Computed values

RPBE//rev-vdW-DF2 predicts that HCOOH* dissociation into HCO* and OH* on Br-precovered Mo(110) (5.3 Br/nm²) (lateral cell area: 1.12 nm²) (remark: not checked against measurements; the layer rearranges into a higher form than its reference, and a lower one may exist) has a ΔE of reaction with adsorbates at infinite separation of -1.20 eV.
r²SCAN+rVV10 predicts that the etch step (*O)SiF3 + HCl(g) → *OH + SiClF3(g) (HCl breaking the last Si-O back bond; once the site has reacted with 2 HF) on amorphous SiO2 with 4.1 OH per nm² (at a site where one Si atom starts bonded to F at 1.56, F at 1.57, F at 1.57, O at 1.60 Å, 1.45 nm² cell) (remark: this method missed its lab check on barriers; one patch of a glass that a learned potential made; one site of one small amorphous model; the surface is metastable, as it has a lower form) has an activation barrier relative to the adsorbed state of 1.31 eV, an E$_{TS}$ − E$_{separated}$ reactants of 0.90 eV and an E$_{TS}$ − E$_{products}$(ads) of 0.80 eV.
PBE0-D3(BJ)/SMD//B3LYP-D4 with no outer waters gives the reaction [Sb(OH)$_4$]⁻ + H$_4$SiO$_4$ ⇌ [Sb(H$_2$SiO$_4$)(OH)$_2$(H$_2$O)]⁻ + H$_2$O in aqueous solution (ligand, in any protonation state: silicate) (remark: not checked against measurements, and ωB97M-V/SMD's mean absolute error on binding constants is 8.1 log units) a log K$_{eq}$ at 25 °C of 3.4.
PBE0-D3(BJ)//ωB97X-D3(BJ) predicts that the gas-phase dissociative electron attachment e⁻ + NI → N + I⁻ (remark: not checked against measurements) has a reaction threshold energy from thermochemistry at 0 K of -1.14 eV.